TaPdAu (space group Pnma) was studied in DFT (r2SCAN), where its volume per atom equals 16.2 Å³/atom.
Within DFT (PBE), InIrSe (space group Pmn2_1, No. 31) is found to have a volume per atom of 20.4 Å³/atom.
Within r2SCAN+rVV10, Cs2Pt (space group P4/nmm) is found to have a volume per atom of 39.2 Å³/atom.
Within DFT (PBEsol), Li12Zn3Al3Sn2 (space group Imm2) is found to have a volume per atom of 15.7 Å³/atom.